Computed values

Within HSE06 ΔSCF on r²SCAN+rVV10 geometries, a C atom (in a molecule with no bond to the surface; bonded to 2 H, N and C; one of 4 alike) of intact adsorbed Zr(NEtMe)4 on TMS-functionalized α-cristobalite SiO2(101) with 2.4 O-TMS and 2.4 OH per nm² (coverage 0.61 per nm²) (remark: its lab check passed, but had no case like this; one of several forms of this termination) is found to have a BE(C 1s) relative to E_vac of the surface prior to adsorption (single-line experimental calibration) of 290.22 eV.
A C atom (in C13H17HfO; bonded to 3 H and C; 3.0 Å above the adsorbate-free surface's top heavy atom) of reacted Hf(MeCp)2Me(OMe) (split into C13H17HfO (on Mo and O) and CH3 (on Mo)) on O-covered Mo(110) (0.50 ML, threefold sites, 2×1) (coverage 0.55 per nm²) was studied in PBEsol ΔSCF on r²SCAN+rVV10 geometries (remark: its lab check passed, but had no case like this; other products may be lower), where its C 1s binding energy (referenced to the Fermi level, calibrated to one measured line) equals 285.04 eV.
Within PBEsol ΔSCF on r²SCAN+rVV10 geometries, a C atom (bonded to 2 H, C and Al; one of 3 alike) of intact adsorbed AlEt3 on β-Si3N4 (0001) covered by 6.0 F and 6.0 NH per square nanometre (coverage 0.67 per nm²) (remark: its lab check passed, but had no case like this; at best metastable, as a reacted form is lower) is found to have a BE(C 1s) relative to E_vac of the surface prior to adsorption (single-line experimental calibration) of 288.30 eV.
A C atom (in C2H6N; bonded to 3 H and N; one of 2 alike) of the adsorbed product of the step Hf(NMe2)4 → Hf(NMe2)3* + NMe2* on adsorbate-free β-Ga2O3(010) (coverage 0.73 per nm²) was studied in PBEsol ΔSCF on r²SCAN+rVV10 geometries (remark: its lab check passed, but had no case like this; the surface is metastable, as it has a lower form; the product may have lower forms), where its BE(C 1s) relative to E_vac of the surface prior to adsorption (single-line experimental calibration) equals 291.19 eV.
Within r²SCAN ΔSCF on r²SCAN+rVV10 geometries, a C atom (in C2H3O; bonded to 3 H and C) of reacted acetic acid (split into C2H3O (on Ti) and OH (on Ti)) on pristine titanium (0001) substrate (coverage 0.84 per nm²) (remark: its lab check passed, but had no case like this; other products may be lower) is found to have a C 1s binding energy (referenced to the Fermi level, calibrated to one measured line) of 285.02 eV.
Within PBEsol ΔSCF on r²SCAN+rVV10 geometries, a C atom (bonded to H and 2 C; one of 4 alike) of intact adsorbed benzotriazole on clean anatase TiO2(101) (coverage 0.86 per nm²) (remark: its lab check passed, but had no case like this) is found to have a BE(C 1s) relative to E_vac of the surface prior to adsorption (single-line experimental calibration) of 290.46 eV.
A C atom (in C2H5N; bonded to 3 H and N) of the adsorbed product of the step NMe2* → MeN=CH2* + H* (earlier: NMe2 is adsorbed alone) on pristine copper (111) substrate (coverage 1.14 per nm²) was studied in PBEsol ΔSCF on r²SCAN+rVV10 geometries (remark: its lab check passed, but had no case like this; the product may have lower forms), where its C 1s binding energy (referenced to the Fermi level, calibrated to one measured line) equals 285.85 eV.
Within HSE06 ΔSCF on r²SCAN+rVV10 geometries, a C atom (bonded to 2 H, C and S) of intact adsorbed HexSH on OH-terminated amorphous Al2O3 (7.2 OH nm⁻²) (coverage 0.45 per nm²) (remark: its lab check passed, but had no case like this; one small patch, and a learned potential made the glass; the surface is metastable, as it has a lower form) is found to have a BE(C 1s) relative to E_vac of the surface prior to adsorption (single-line experimental calibration) of 291.02 eV.
Within r²SCAN ΔSCF on r²SCAN+rVV10 geometries, a C atom (in CH3O; bonded to 3 H and O) of reacted MeOH (split into CH3O (on Si) and H (on C)) on bare 4H-SiC(11-20) (coverage 0.93 per nm²) (remark: other products may be lower) is found to have a BE(C 1s) relative to E_vac of the surface prior to adsorption (single-line experimental calibration) of 291.08 eV, a C 1s relative binding energy (substrate line set to zero) of 3.27 eV, an initial-state contribution to the C 1s core-level shift relative to the substrate peak of 1.35 eV and a core-hole screening contribution to the C 1s BE shift relative to the substrate signal of 1.92 eV.
Within r²SCAN ΔSCF on r²SCAN+rVV10 geometries, a C atom (bonded to 2 H, C and Zn; one of 2 alike) of intact adsorbed ZnEt2 on amorphous InGaZnO4 with 6.9 OH per nm² (coverage 0.43 per nm²) (remark: its lab check passed, but had no case like this; one small patch, and a learned potential made the glass; the surface is metastable, as it has a lower form) is found to have a BE(C 1s) relative to E_vac of the surface prior to adsorption (single-line experimental calibration) of 288.22 eV.
Within r²SCAN ΔSCF on r²SCAN+rVV10 geometries, a C atom (in C2F3O2; bonded to 3 F and C) of reacted CF3COOH (split into C2F3O2 (on Hf) and H (on O)) on bare monoclinic HfO2(-111) (coverage 0.76 per nm²) (remark: its lab check passed, but had no case like this; other products may be lower) is found to have a BE(C 1s) relative to E_vac of the surface prior to adsorption (single-line experimental calibration) of 297.53 eV.
Within PBEsol ΔSCF on r²SCAN+rVV10 geometries, a C atom (bonded to 2 H, and to 2 Ir of the surface) of intact adsorbed CH2 on pristine iridium (111) substrate (coverage 0.98 per nm²) (remark: at best metastable, as a reacted form is lower) is found to have a C 1s binding energy (referenced to the Fermi level, calibrated to one measured line) of 283.18 eV.